Simulation summary

The (001) facet of naquite (FeSi) (8.8 Å film) was studied in r2SCAN, where its nearest-neighbor distance averaged over all atoms equals 2.296 Å, its film thickness t from the outermost nuclear positions equals 7.632 Å and its shortest interatomic distance equals 2.259 Å.
Within PBEsol, substitutional In on the Ru site (In_Ru) in 4H-BaRuO₃ (space group P6₃/mmc) (1 in 8) is found to have a ΔE_sub of -0.46 eV.
Within PBE+D3, monoclinic Ge₅SiP₆ (space group Cm) (remark: doubtful: the gap is so narrow that the bands may be inverted) is found to have a m_h* (harmonic average over directions) of 0.257 m₀.
The (100) facet of tetragonal Li₂CaGeO₄ (space group I4̄2m) (5.1 Å film) was studied in HSE06@PBE, where its EA equals 3.09 eV.
Within MACE-MPA-0 (machine-learned potential), orthorhombic TaNbO₅ (space group Pmc2₁) is found to have an average volume per atom of 17.6 Å³/atom.
Within SCAN, Hg7S2Te5 (space group Cm) (remark: doubtful: it includes the strain energy of another functional's geometry) is found to have an E_form of -0.15 eV atom⁻¹.
Within PET-OMAD-S (machine-learned potential), tetragonal Na₃PSe₄ (space group P4̄2₁c) is found to have a VRH shear modulus G of 10.47 GPa, an E_Hill of 27.22 GPa, an elastic constant C11 of 39.28 GPa, an elastic constant C12 of 13.73 GPa, an elastic constant C13 of 14.88 GPa and an elastic constant C33 of 38.41 GPa.
orthorhombic HfTiGe₂ (space group Amm2) was studied in PET-MAD-S 1.6 (machine-learned potential), where its average volume per atom equals 17.1 Å³/atom.
A sheet of PtSSe (space group P21/m) (1 layer) was studied in LDA, where its EA equals 4.70 eV.
Within r2SCAN+SOC, the (010) surface of Ti2SiGe (space group C2/m) (5.4 Å film) is found to have a near-Fermi-level density of states (DOS, window half-width ≈ 0.2 eV) of 0.825 states/eV per atom.
orthorhombic Pt₃CoSi₄ (space group Cmc2₁) was studied in r2SCAN (remark: doubtful: it includes the strain energy of another functional's geometry), where its E_form equals -0.64 eV atom⁻¹.
The neutral Cu vacancy (V_Cu) (next to 1 As, 4 Cu and 4 Sb) in tetragonal Cu₄SbAs (space group P4mm) (24-atom cell, from the pure elements) was studied in PBE (remark: doubtful: it includes the strain energy of another functional's geometry), where its formation energy E_f equals -0.25 eV.
Within LDA, substitutional Al on the Sn site (Al_Sn) in a sheet of NbSnS₄ (25% Al) is found to have a vacuum work function of 5.95 eV.
Ni substituting for Pd in Pt5PdSi3 (space group C2) (1 in 4) was studied in PBE, where its ΔE_sub equals 0.36 eV.
Within PBEsol, the (001) facet of orthorhombic SnGe (space group Pmma) (6.2 Å film, hydrogen-capped) is found to have an excess energy per unit surface area vs. the bulk and free H₂ molecules of 0.769 J m⁻².
tetragonal LaScNb₂O₈ (space group I4̄) was studied in PBEsol, where its m_h* (harmonic average over directions) equals 1.691 m₀ and its mixing energy relative to LaNbO₄ and ScNbO₄ in the I41/a structure equals 48.10 meV/atom.